Computed values

N12 gives InCuSe (R-3m) (remark: doubtful: the k-mesh, or the interpolation on it, may be too coarse) an average DOS within approximately ±0.4 eV of the Fermi level of 0.351 states/eV per atom. HSEsol gives Gd3HfO (P-4m2, No. 115) a magnetic moment of 0.00 μB per atom.